Calculated properties

6H-CSi, Te_Si center (site 1 of 3), 1 in 24
functional: HSE06 hybrid DFT
remark: doubtful
total spin magnetic moment of the cell: 0.000 μB